Simulation summary

When the (0001) hexagonal diamond tin surface (H-terminated 7.7 Å slab) is calculated with GGA-PBE, the distance between the film's outermost nuclei other than H is 4.684 Å and the shortest distance between two atoms other than H is 2.857 Å.

When the (11-20) surface of GeSi3 in P3m1 (5.8 Å film, hydrogen-capped) is calculated with GGA-PBEsol, the distance between the film's outermost nuclei other than H is 3.882 Å and the shortest distance between two atoms other than H is 2.345 Å.

When the (11-20) wurtzite tin carbide surface (H-terminated 5.3 Å slab) is calculated with LDA, the distance between the film's outermost nuclei other than H is 3.522 Å and the shortest distance between two atoms other than H is 2.147 Å.

When the (100) monoclinic ordered Sn0.4Ge0.6 surface in C2/m (H-terminated 6.2 Å slab) is calculated with GGA-PBE, the distance between the film's outermost nuclei other than H is 5.137 Å and the shortest distance between two atoms other than H is 2.471 Å.

When the (11-20) rhombohedral ordered Sn0.25Ge0.75 surface in R3m (H-terminated 4.2 Å slab) is calculated with GGA-PBEsol, the distance between the film's outermost nuclei other than H is 2.150 Å and the shortest distance between two atoms other than H is 2.434 Å.

We ran GGA-PBEsol on the (11-20) rhombohedral ordered Sn0.5Ge0.25Si0.25 surface in R3m (H-terminated 8.5 Å slab) and found that its distance between the film's outermost nuclei other than H is 6.791 Å and its shortest distance between two atoms other than H is 2.418 Å.

We ran GGA-PBE on the (10-10) face of lonsdaleite (carbon) (H-terminated 8.7 Å slab) and found that its distance between the film's outermost nuclei other than H is 7.202 Å and its shortest distance between two atoms other than H is 1.533 Å.

We ran GGA-PBEsol on the (001) face of orthorhombic germanium (Ge) in Cmcm (H-terminated 13.2 Å slab) and found that its distance between the film's outermost nuclei other than H is 10.70 Å and its shortest distance between two atoms other than H is 2.443 Å.

When the (10-10) surface of SnSi3 in P-3m1 (7.0 Å film, hydrogen-capped) is calculated with GGA-PBE, the distance between the film's outermost nuclei other than H is 4.857 Å and the shortest distance between two atoms other than H is 2.355 Å.

When the (0001) rhombohedral ordered Sn0.5Ge0.5 surface in R-3m (H-terminated 14.4 Å slab) is calculated with GGA-PBE, the distance between the film's outermost nuclei other than H is 11.35 Å and the shortest distance between two atoms other than H is 2.488 Å.

We ran r²SCAN on the (010) surface of Ge5Si in Imm2 (6.1 Å film, hydrogen-capped) and found that its distance between the film's outermost nuclei other than H is 3.894 Å and its shortest distance between two atoms other than H is 2.386 Å.

We ran GGA-PBE on the (010) orthorhombic ordered Si0.5Ge0.5 surface in Imm2 (H-terminated 5.9 Å slab) and found that its distance between the film's outermost nuclei other than H is 3.942 Å and its shortest distance between two atoms other than H is 2.357 Å.

We ran GGA-PBE on the (100) monoclinic SnSi2 surface in C2/m (H-terminated 6.2 Å slab) and found that its distance between the film's outermost nuclei other than H is 3.980 Å and its shortest distance between two atoms other than H is 2.357 Å.

When the (110) surface of GeSiC2 in I-42d (6.4 Å film, hydrogen-capped) is calculated with GGA-PBE, the distance between the film's outermost nuclei other than H is 4.774 Å and the shortest distance between two atoms other than H is 1.872 Å.

We ran r²SCAN on the (11-20) rhombohedral ordered Si0.5Ge0.25Sn0.25 surface in R3m (H-terminated 6.2 Å slab) and found that its distance between the film's outermost nuclei other than H is 4.224 Å and its shortest distance between two atoms other than H is 2.390 Å.

When the (010) monoclinic ordered Si0.5Sn0.5 surface in Cm (H-terminated 8.4 Å slab) is calculated with GGA-PBEsol, the distance between the film's outermost nuclei other than H is 6.522 Å and the shortest distance between two atoms other than H is 2.337 Å.